First-principles data

Formula  Space group  Method  Remark  Formation energy per atom [eV atom⁻¹]  experiment
Pb6S2Se3Te  C2/m  DFT (LDA)  doubtful: it includes the strain energy of another functional's geometry  -0.56  -
Cd2SeTe  Pmc21  vdW-DF3-opt1  doubtful: it includes the strain energy of another functional's geometry  -0.47  -
Au2CuAgIn4Te8  Amm2  r2SCAN+D3(BJ)  doubtful: it includes the strain energy of another functional's geometry  -0.29  -
CdPb4S3Se2  I4mm  DFT (LDA)  doubtful: it includes the strain energy of another functional's geometry  -0.53  -
Ag4Se5Sn2  R-3m  r2SCAN+D3(BJ)-ATM  -  -0.16  -
NbS3SeSn  Ima2  PET-OMat-S (machine-learned potential)  -  -0.62  -
Mn3Nb2Si  P6_3/mmc  PET-OMat-S (machine-learned potential)  -  -0.43  -
ZnSe (zinc selenide)  Pmmn  DFT-PBEsol  -  -0.57  ZnSe (F-43m): formation enthalpy -0.846 eV/atom
Fe3MnPdPt  Pmm2  vdW-DF  doubtful: it includes the strain energy of another functional's geometry  -0.03  -
powellite (calcium molybdate)  -  WC  doubtful: it includes the strain energy of another functional's geometry  -2.60  formation enthalpy -1541.4 kJ/mol (single crystal, 298 K)
As2AuCs5  R-3m  SOGGA11  -  -0.08  -
Co2NiTi3  C2/c  vdW-DF2  doubtful: it includes the strain energy of another functional's geometry  -0.38  -
TaW2  P63/mmc  DFT (r2SCAN)  -  0.09  -
AgCl6Cs2Cu  I4/mmm  DFT-PBEsol  -  -1.19  -
La2RhSn4  Amm2  DFT-PBEsol  -  -0.77  -
HfTe2Cl2  C2/m  DFT (LDA)  doubtful: it includes the strain energy of another functional's geometry  -1.21  -